DFT results

formula, space group, method, remark, ΔHf [eV/atom], experiment
BaLaPd2Sb2, P-3m1, HSE06, doubtful: it includes the strain energy of another functional's geometry, -1.3, -
La2RuPd, Amm2, HSE06, -, -0.6, -
Ba2AlTaO6, P4/mmm, SevenNet-0 (machine-learned potential), -, -3.0, -
NbGe2, I4/mmm, PBEsol, -, -0.4, "NbGe2 (hexagonal, P6222): formation enthalpy = -87.1 kJ/mol (298 K, derived from disproportionation temperature and thermodynamic data)"
ZrMoGe2Si2, C2/m, PET-OMAD-S (machine-learned potential), -, -0.4, -
KInSi2O6, C2/c, MACE-MPA-0 (machine-learned potential), -, -2.5, -
ScPdAu4, C2/m, PBEsol, -, -0.5, -
CaIn4Zn2, I4/mmm, PBEsol, -, -0.1, -
MgZn4Te5, I-4m2, LDA, -, -0.5, -
BaSr2BPO3, P63mc, PBEsol+D3(BJ), doubtful: it includes the strain energy of another functional's geometry, -2.4, -
YScAs2O8, I-4m2, MACE-MPA-0 (machine-learned potential), -, -2.5, -
In4Si3GeO14, R-3m, r2SCAN, -, -2.3, -
Na4Au2PAs, Amm2, PET-OMat-S (machine-learned potential), -, -0.5, -
Ba4Sc4As3P, I4mm, r2SCAN, -, -1.1, -
Sn2Ge2SSe2Te, Pmm2, HSE06, -, -0.2, -
Cd2PCl2, C2/m, r2SCAN+rVV10, doubtful: it includes the strain energy of another functional's geometry, -0.9, -
BaHfV2O8, P-3m1, LDA, -, -3.2, -
CoNi2InSb, P3m1, HSE06, doubtful: it includes the strain energy of another functional's geometry, 0.1, -
Ca2AgSn, Fm-3m, rev-vdW-DF2, -, -0.6, -
SbTe5, P2/m, PET-OMAD-S (machine-learned potential), -, 0.0, -
Na2AgBi, Cmcm, r2SCAN, -, -0.4, -
Ba2Al3InSe4Te4, Pm, PBEsol, -, -1.0, -
ZrTiPd2Cu2Al2, P-4m2, MS-PBEl, -, -0.6, -
HfV3N4, Pmm2, MS0, doubtful: it includes the strain energy of another functional's geometry, -1.2, -
Ga2AlPTe3, Cm, PET-OMat-S (machine-learned potential), -, -0.4, -
Ag2HfZn3, P4/mmm, MS1, -, -0.1, -
Ga4Al3PAs6, R3m, optB86b-vdW, doubtful: it includes the strain energy of another functional's geometry, -0.4, -
HfZrTa4, F-43m, BEEF-vdW, -, 0.1, -
InGa2BPN3, Cm, r2SCAN, -, -0.2, -
KLiSnS2, C2/m, PET-MAD-S 1.6+D3(BJ) (machine-learned potential), -, -1.2, -
WMoAgAl9, P312, MACE-MPA-0 (machine-learned potential), -, -0.1, -
WTi4C5, I4/m, MS-PBEl, doubtful: it includes the strain energy of another functional's geometry, -0.8, -